{"formula": "gaseous SiOI2", "case": "name: diiodooxosilicon", "xc": "PBE0-D3(BJ)//ωB97X-D3(BJ)", "vertical ionization energy [eV]": 9.85, "adiabatic ionization energy [eV]": 9.71}